{"compound": "Cu2ZnSnSTe3", "space_group": "Cm, monoclinic", "method": "DFT (PBEsol)", "calculated band gap [eV]": 0.00}
{"compound": "ordered Al0.5Ga0.5N", "space_group": "P3m1, trigonal", "system": "ε = +2.4% along [0001], all other strain components zero", "method": "DFT (PBEsol)", "static dielectric constant": 9.7}
{"compound": "Mo3Co3Ru2", "space_group": "Pmm2, orthorhombic", "method": "HSE06 hybrid DFT", "remark": "doubtful", "volume [Å³/atom]": 13.9}
{"compound": "HfNbGaC", "space_group": "P-6m2, hexagonal", "method": "DFT (PBEsol)", "volume [Å³/atom]": 14.9}
{"compound": "Sr2CaLaNi8", "space_group": "R3m", "system": "at 4 GPa", "method": "MACE-MPA-0 (machine-learned potential)", "volume [Å³/atom]": 16.0}
{"compound": "Mn4AuSn5", "space_group": "P4/mmm, tetragonal", "method": "PBEsol+DMFT", "largest lasting moment of a d shell in the paramagnet [μB]": 2.892, "largest instantaneous moment of a d shell [μB]": 3.177}
{"compound": "WCoNi6", "space_group": "Fmmm, orthorhombic", "method": "PET-OMat-S (machine-learned potential)", "bulk modulus [GPa]": 213}
{"compound": "Mg2LaBiO6", "space_group": "R3", "system": "R3 order with 62% unlike pairs", "method": "HSE06 hybrid DFT", "volume [Å³/atom]": 12.8}